Computed values

Formula; Space group; Theory; Result
ScAs3S6; P21/m; r²SCAN+rVV10; "mean Bader charge (Sc) 1.84 e; mean Bader charge (As) 0.91 e; mean Bader charge (S) -0.76 e"
monoclinic Tl3AgZr2Se6; C2/m; r²SCAN+rVV10; "mean Bader charge (Tl) 0.57 e; mean Bader charge (Ag) 0.42 e; mean Bader charge (Zr) 2.04 e; mean Bader charge (Se) -1.03 e"
GdMo4C4; I4/m; r²SCAN; "mean Bader charge (Gd) 1.70 e; mean Bader charge (Mo) 1.13 e; mean Bader charge (C) -1.56 e"
orthorhombic Lu3TaO7; Cmcm; r²SCAN; "mean Bader charge (Lu) 2.24 e; mean Bader charge (Ta) 3.03 e; mean Bader charge (O) -1.39 e"
Sc5IrZn4; P4/mmm; r²SCAN; "mean Bader charge (Sc) 1.49 e; mean Bader charge (Ir) -1.99 e; mean Bader charge (Zn) -1.37 e"
hexagonal InTi3N2; P63/mmc; r²SCAN; "mean Bader charge (In) -0.85 e; mean Bader charge (Ti) 1.54 e; mean Bader charge (N) -1.88 e"
monoclinic Ba6NiAg2; P21/c; r²SCAN; "mean Bader charge (Ba) 0.79 e; mean Bader charge (Ni) -1.57 e; mean Bader charge (Ag) -1.59 e"
Na3LiU2Se6; C2/m; r²SCAN+rVV10; "mean Bader charge (Na) 0.86 e; mean Bader charge (Li) 0.91 e; mean Bader charge (U) 1.96 e; mean Bader charge (Se) -1.24 e"
orthorhombic Cs2CeInBr6; Pmmn; r²SCAN+U; "mean Bader charge (Cs) 0.89 e; mean Bader charge (Ce) 1.96 e; mean Bader charge (In) 0.76 e; mean Bader charge (Br) -0.75 e"
triclinic Pr2(C2O4)(HPO3)2·4H2O; P-1; r²SCAN; "mean Bader charge (Pr) 2.37 e; mean Bader charge (H) 0.39 e; mean Bader charge (C) 1.76 e; mean Bader charge (P) 3.67 e; mean Bader charge (O) -1.39 e"
Heusler Rh2MnAl; -; r²SCAN; "mean Bader charge (Rh) -1.40 e; mean Bader charge (Mn) 0.86 e; mean Bader charge (Al) 1.93 e"
monoclinic C3H10Br3NSn; P21; r²SCAN+rVV10; "mean Bader charge (N) -1.08 e; mean Bader charge (H) 0.11 e; mean Bader charge (Sn) 1.12 e; mean Bader charge (C) 0.24 e; mean Bader charge (Br) -0.63 e"
orthorhombic NaPaSe2S; Cmcm; r²SCAN+rVV10; "mean Bader charge (Na) 0.88 e; mean Bader charge (Pa) 2.23 e; mean Bader charge (Se) -1.00 e; mean Bader charge (S) -1.11 e"
orthorhombic ScGaAl; Immm; r²SCAN; "mean Bader charge (Sc) 1.37 e; mean Bader charge (Ga) -1.60 e; mean Bader charge (Al) 0.23 e"
orthorhombic YbY2Se4; Pnma; r²SCAN+rVV10; "mean Bader charge (Yb) 1.56 e; mean Bader charge (Y) 1.95 e; mean Bader charge (Se) -1.36 e"
La2Ni5Si3; Ibam; r²SCAN; "mean Bader charge (La) 1.52 e; mean Bader charge (Ni) -0.56 e; mean Bader charge (Si) -0.08 e"
orthorhombic TiSe; Pnma; r²SCAN; "mean Bader charge (Ti) 1.29 e; mean Bader charge (Se) -1.29 e"
Ca2MgSbN; P4/mmm; r²SCAN; "mean Bader charge (Ca) 1.39 e; mean Bader charge (Mg) 1.60 e; mean Bader charge (Sb) -2.14 e; mean Bader charge (N) -2.24 e"
rhombohedral Sc2Au17; R-3m; r²SCAN; "mean Bader charge (Sc) 1.63 e; mean Bader charge (Au) -0.19 e"
double perovskite Ca2CoWO6; -; r²SCAN+U; "mean Bader charge (Ca) 1.61 e; mean Bader charge (Co) 1.44 e; mean Bader charge (W) 3.17 e; mean Bader charge (O) -1.31 e"
tetragonal Zr5MnSb2; I4/mcm; r²SCAN; "mean Bader charge (Zr) 0.97 e; mean Bader charge (Mn) -1.38 e; mean Bader charge (Sb) -1.72 e"
tetragonal La2CuAg3Sn4; P-4m2; r²SCAN; "mean Bader charge (La) 1.55 e; mean Bader charge (Cu) -0.31 e; mean Bader charge (Ag) -0.62 e; mean Bader charge (Sn) -0.24 e"
orthorhombic Ba3SrAg4; Pmm2; r²SCAN; "mean Bader charge (Ba) 1.11 e; mean Bader charge (Sr) 1.27 e; mean Bader charge (Ag) -1.15 e"
orthorhombic Mg5NbIr6; Immm; r²SCAN; "mean Bader charge (Mg) 1.62 e; mean Bader charge (Nb) 1.59 e; mean Bader charge (Ir) -1.62 e"
orthorhombic Ti2VRh5; Pbam; r²SCAN; "mean Bader charge (Ti) 1.54 e; mean Bader charge (V) 1.23 e; mean Bader charge (Rh) -0.86 e"
monoclinic LiSr3MoO6; C2/c; r²SCAN+U; "mean Bader charge (Li) 0.91 e; mean Bader charge (Sr) 1.59 e; mean Bader charge (Mo) 2.58 e; mean Bader charge (O) -1.38 e"
rhombohedral SrMnF6; R-3m; r²SCAN+U; "mean Bader charge (Sr) 1.79 e; mean Bader charge (Mn) 2.27 e; mean Bader charge (F) -0.68 e"
CaCu5-type LaCu5; -; r²SCAN; "mean Bader charge (La) 1.48 e; mean Bader charge (Cu) -0.30 e"
monoclinic TlNbOBr4; C2; r²SCAN+rVV10; "mean Bader charge (Tl) 0.71 e; mean Bader charge (Nb) 2.42 e; mean Bader charge (O) -1.06 e; mean Bader charge (Br) -0.52 e"
orthorhombic K2NaCaI5; Cmc21; r²SCAN+rVV10; "mean Bader charge (K) 0.84 e; mean Bader charge (Na) 0.85 e; mean Bader charge (Ca) 1.53 e; mean Bader charge (I) -0.81 e"
tetragonal Y4CoRh3; P4/mmm; r²SCAN; "mean Bader charge (Y) 1.57 e; mean Bader charge (Co) -1.36 e; mean Bader charge (Rh) -1.64 e"
hexagonal UFeGa; P-62m; r²SCAN; "mean Bader charge (U) 0.96 e; mean Bader charge (Fe) -0.55 e; mean Bader charge (Ga) -0.41 e"